ordered CdSe0.8Te0.2 (Immm) / r2SCAN / density: 6.920 g/cm³ / mean distance to the nearest neighbour: 2.828 Å / lattice constant a: 4.065 Å / lattice constant b: 5.793 Å / lattice constant c: 20.49 Å / mean distance from the Cd site to its 6 nearest neighbours: 2.891 Å
Zr3FeCu (Fmmm) / SOGGA (remark: doubtful: it includes the strain energy of another functional's geometry) / formation energy: -0.10 eV per atom